Lu2Pd2PBiO2 (P4mm), on the lattice of La2Pd2PBiO2 by r2SCAN → calculated VBM–CBM gap 0.00 eV
Be3Zn2Se5 (R3m) by PBEsol → static εr 8.8